First-principles data

r2SCAN+rVV10 gives Ba5Fe4S11 (Pmn21, No. 31) a single-crystal elastic constant C11 of 68.2 GPa, a single-crystal elastic constant C12 of 36.8 GPa, a single-crystal elastic constant C13 of 26.4 GPa, a single-crystal elastic constant C22 of 46.2 GPa, a single-crystal elastic constant C23 of 28.1 GPa and a single-crystal elastic constant C33 of 87.0 GPa. r2SCAN predicts that La4PtIn (F-43m, No. 216) has a mean La Bader volume of 29.5 Å3, a mean Pt Bader volume of 33.7 Å3 and a mean In Bader volume of 35.5 Å3. r2SCAN shifted to the HSE06 gap gives KCu2TaS4 (Ama2, No. 40) a direct-transition absorption onset at α = 1 × 10⁴ cm⁻¹ of 3.30 eV, a computed E_onset − Eg of 0.26 eV, a direct-transition absorption onset at α = 10 × 10⁴ cm⁻¹ of 3.54 eV, an α_dir(589 nm) of 0.00 per μm and an ideal solar cell efficiency η (thickness L = 0.5 μm, direct absorption) of 2.3 %. r2SCAN gives La4Pt3Si (Pmm2) a resistivity–mean free path product along the worst axis of 55.7 ×10⁻¹⁶ Ω m². r2SCAN predicts that Pd3Ag4Bi (I4/mmm, No. 139) has a CIELAB lightness L* of 83, a CIELAB red-green coordinate a* of 0.00, a b* of 4 and a CIE 1976 a,b chroma of 4. r2SCAN gives L21 Au2MnAl a single-crystal elastic constant C11 of 142 GPa, a single-crystal elastic constant C12 of 129 GPa and a single-crystal elastic constant C44 of 56.3 GPa. r2SCAN predicts that BaZnOSe (P3m1) has a Ba 5p orbital occupancy per atom of 5.8, a mean energy of the filled barium 5p states measured from the valence band edge of -11.00 eV, a Zn 3d orbital occupancy per atom of 10, a mean energy of the filled zinc 3d states measured from the valence band edge of -5.68 eV, an O 2p orbital occupancy per atom of 5.4 and a mean energy of the filled oxygen 2p states measured from the valence band edge of -1.42 eV. r2SCAN gives RhCu6Zn (P-6m2, No. 187) a resistivity–mean free path product along the worst axis of 15.5 ×10⁻¹⁶ Ω m².